First-principles data

crystal, symmetry, system, functional, remark, IP [eV], experimental value
(11-20) trigonal ordered In0.5Ga0.5Sb surface, #156, slab thickness = 6.8 Å, PBE, -, 4.89, -
In8Te4SeS3, -, two-dimensional crystal, HSE06, doubtful, 5.54, -
(100) orthorhombic In3P2Sb surface, #44, slab thickness = 8.6 Å, PBE, -, 5.02, -
rhombohedral InGaSSe, #160, "two-dimensional crystal, number of layers: 4", PBE+D3, doubtful, 5.56, -
BiBr3, P-31m, "sheet, 2 layers", vdW-DF-cx, -, 7.17, -
(11-20) trigonal ordered In0.5Al0.5N surface, #156, slab thickness = 6.6 Å, HSE06@PBE, -, 6.20, -
(001) tetragonal yttria surface, #114, slab thickness = 5.9 Å, PBEsol, -, 4.12, -
α-quartz SiO2, P3221, "(0001) surface, 7.3 Å film", WC, -, 8.20, SiO2 (amorphous): ionisation energy = 9.4 eV
monoclinic AgInI4, #10, "two-dimensional crystal, number of layers: 2", PBE+D3(BJ), -, 5.54, -
Si2CGe, R3m, "(11-20) surface, 3.4 Å film", LDA, -, 4.97, -
SnO2, -, "(001) film, about 8 Å thick", PBE, -, 6.43, -
MgHg2S2Se, P3m1, "(11-20) surface, 4.2 Å film", HSE06, -, 6.61, -
(110) tetragonal ordered Rb0.5Na0.5F surface, #123, slab thickness = 5.3 Å, HSE06@PBE, -, 7.16, -
wurtzite ZnS, P63mc, "(10-10) surface, 13.1 Å film", r2SCAN, -, 6.22, ZnS (phase not stated): ionisation energy = 7.5 eV (photothreshold)
monoclinic W3S4Se2, #8, "two-dimensional crystal, 1-layer-thick film", HSE06@PBE, doubtful, 5.94, -
ordered GaTe0.5S0.5, -, two-dimensional crystal, HSE06@PBE, doubtful, 5.19, -
(11-20) rhombohedral In2Ga2AlAs5 surface, #160, slab thickness = 8.4 Å, PBE, -, 5.03, -
(010) monoclinic zirconium dioxide surface, -, slab thickness = 10.5 Å, revTPSS, -, 3.54, -
gallium(II) selenide, -, two-dimensional crystal, PBEsol, -, 5.87, -
(100) orthorhombic strontium bromide surface, #62, slab thickness = 11.5 Å, PBE, -, 6.79, -
Ga4AlP2As3, R3m, "(11-20) surface, 3.9 Å film", PBE, -, 5.31, -
(001) monoclinic ordered Hf0.5Zr0.5O2 surface, #4, slab thickness = 5.3 Å, PBE, -, 4.65, -
ordered In0.5Al0.5P, -, "(11-20)-oriented slab, ~8 Å thick ({110} of the parent cubic lattice)", WC, -, 5.58, -
SrPbF4, R-3m, "(11-20) surface, 8.3 Å film", PBEsol, -, 6.21, -